- clean cobalt (0001) surface, reaction MoO2Cl2 → MoO2Cl* + Cl* at a full inhibitor layer of 3-hexyne (bound by hexyne → C6H9* + ½ H2; 3.4 per nm²), less one molecule per cell,, A = 1.47 nm², P = 10 Pa: transition-state theory on r2SCAN+rVV10 (remark: not checked against measurements; from a constrained structure, not a true saddle; the product can fall back, so it assumes a further step that takes 1 s; the reference layer relaxed to a lower form; with estimated vibrations) log₁₀ of the net reaction rate per surface site (s⁻¹) at 250 °C, side reactions ignored 0.6, log₁₀ of the net reaction rate per surface site (s⁻¹) at 400 °C, side reactions ignored 0.5, log₁₀ of the net reaction rate per surface site (s⁻¹) at 550 °C, side reactions ignored 0.4
- NH2 on Ir(111) precovered with 0.25 ML O in fcc sites, (2×2) cell, 0.98 intact molecules per nm²: RPBE (remark: not checked against measurements) adsorption energy E_ads (negative = exothermic) -2.11 eV
- ZnInGaO4 (indium gallium zinc oxide) in R3m, oxygen vacancies, ordered crystal model, O site in a 1 Ga/3 In coordination shell, defect charge q = +2, N_def = 1×10^20 cm^-3, phonon-electron scattering omitted: r2SCAN + T-matrix and Boltzmann transport (remark: this method missed its lab check on dopants that give free carriers; the defect's scattering is probably a little low; the real, disordered material conducts heat much less well; a lower structure may have been missed; this charge state may not be the stable one) defect contribution to the mean phonon scattering rate at 0.5 THz 0.023 ns⁻¹, defect contribution to the mean phonon scattering rate at 1 THz 0.40 ns⁻¹, defect contribution to the mean phonon scattering rate at 1.5 THz 2.2 ns⁻¹, defect contribution to the mean phonon scattering rate at 2 THz 13 ns⁻¹, defect contribution to the mean phonon scattering rate at 3 THz 55 ns⁻¹, defect contribution to the mean phonon scattering rate at 4 THz 84 ns⁻¹
- ferroelectric orthorhombic (Pca2_1) Hf0.5Zr0.5O2 with 1.56% uncompensated oxygen vacancies (per O site), (001) film, +2% biaxial strain, Hf16Zr16O63 SQS cell, single domain, axis 1 = long axis, axis 3 ∥ P (fluorite reference): LDA (remark: not checked against measurements) elastic constant C11 328 GPa, elastic constant C22 375 GPa, elastic constant C33 328 GPa, elastic constant C23 113 GPa, elastic constant C13 98 GPa, elastic constant C12 114 GPa